{"compound": "BeZnS₂(010)", "space_group": "Pmc2₁", "system": "12.5 Å thin film", "method": "HSE", "electron affinity [eV]": 2.38}
{"compound": "Rb₃HCl₂", "system": "(11-20) film, t_film ≈ 9 Å, surface ∥ parent {110}_cubic", "method": "GGA-PBEsol", "electron affinity [eV]": 1.03}